tetragonal ScTiCoRu [P4mm]
functional: r2SCAN meta-GGA
resistivity–mean free path product along the worst axis: 32.3 ×10⁻¹⁶ Ω m²

orthorhombic Ti3V [Cmcm]
functional: r2SCAN meta-GGA
resistivity–mean free path product along the worst axis: 19.5 ×10⁻¹⁶ Ω m²

trigonal YZr3Al8 [P3m1]
functional: r2SCAN meta-GGA
resistivity–mean free path product along the worst axis: 31.2 ×10⁻¹⁶ Ω m²

hexagonal ZrReSi [P-62m]
functional: r2SCAN meta-GGA
resistivity–mean free path product along the worst axis: 63.2 ×10⁻¹⁶ Ω m²

monoclinic La6NiIr3 [P21/m]
functional: r2SCAN meta-GGA
resistivity–mean free path product along the worst axis: 39.4 ×10⁻¹⁶ Ω m²

Fe2P-type palladium silicide
functional: r2SCAN meta-GGA
resistivity–mean free path product along the worst axis: 22.0 ×10⁻¹⁶ Ω m²

monoclinic Hf2TiFe2Pd2As4 [Pm]
functional: r2SCAN meta-GGA
resistivity–mean free path product along the worst axis: 197 ×10⁻¹⁶ Ω m²
transport spin polarisation: -32 %

monoclinic YCrAl11 [C2/m]
functional: r2SCAN meta-GGA
resistivity–mean free path product along the worst axis: 34.4 ×10⁻¹⁶ Ω m²